Simulation summary

Ni$_2$CuAl (No. 123) by DFT (PBEsol) -> softest optical mode frequency at q = 0 (negative if unstable) 185.7 cm-1, ab-plane electron-phonon resistivity at 300 K 10.85 micro-ohm cm, c-axis resistivity due to electron-phonon scattering at 300 K 6.327 micro-ohm cm, dimensionless electron–phonon coupling λ$_{el}$-ph 0.110, electron mean free path (EMFP) at 300 K 21.69 nm